Computed values

Formula, Symmetry, System, Theory, Energy depth of the 5d state of trivalent cerium below the conduction-band edge [eV]
Gd3Al4SiO11N, #22, site: Gd5, "PBEsol, at the excited state's structure", 0.44